First-principles data

[DFT (r2SCAN)] As2 Pt1 Y2 in Ibam: bulk modulus = 95 GPa
[DFT (r2SCAN)] bct triiron boride: density = 7.50 g/cm³, energy above competing phases = 38 meV/atom, cohesive energy = 5.19 eV/atom, states at Fermi level = 0.50 per eV per atom; vs lab value: density = 7.3 g/cm³ (tetragonal, theoretical density)
[B3LYP] BaSrTi2O6 (BST 50/50) in P4/mmm: energy of formation = -3.39 eV/atom
[hybrid DFT (HSE06)] ordered BeSe0.5S0.5 in I-42d: calculated least direct gap = 3.69 eV